First-principles data

1. AgIn3N2Se2 [P-4m2]: MACE-MPA-0 (machine-learned potential) shear modulus (VRH average) 22.14 GPa, Young's modulus (Voigt–Reuss–Hill average) 60.27 GPa, elastic tensor component C$_{11}$ 113.5 GPa, elastic tensor component C$_{12}$ 34.29 GPa, elastic tensor component C$_{13}$ 62.55 GPa, elastic tensor component C$_{33}$ 109.5 GPa
2. Ir-Pt-Ni compound Ir$_2$PtNi [I-4m2, No. 119]: MS-PBEl mean carrier speed at the Fermi energy 3.434 10⁵ m/s
3. Ga8 P7 Sb1 [I-42m, No. 121], (001)-plane biaxial strain: +1.6%: DFT (r2SCAN) average volume per atom 21.5 Å^3/atom
4. beta-GaN, uniaxial strain ε = -1.6% along [110]: DFT-PBEsol frequency of the lowest Γ-point optical mode (negative values denote imaginary frequencies) 537.9 cm^-1, mean clamped-ion dielectric constant 5.934, directionally averaged long-wavelength refractive index 2.436; vs experiment: unstrained GaN (zinc blende, F-43m): electronic permittivity 5.35 (single crystal, 300 K); unstrained GaN (zincblende, F-43m): refractive index 2.5 (at 413 nm)